Simulation summary

ZrSi2 (zirconium disilicide) (space group Cmcm), chromium impurity atoms dissolved, rich limits set by the pure elements or spontaneous vacancies, ignoring other compounds by RPBE on r2SCAN geometries (remark: the same calculation in r2SCAN missed its lab check; may not be converged with the cell's size; this route is in doubt) -> equilibrium activation energy for diffusion by the Zr vacancy mechanism, relative to its most stable site (Zr-rich limit) 8.89 eV, equilibrium E_a for Zr-vacancy-assisted diffusion from the ground-state site, Si-rich 5.57 eV